The (001) surface of Y3Pt (Pnma) (6.4 Å film) was studied in MACE-MPA-0 (machine-learned potential), where its surface energy γ equals 0.94 J m-2.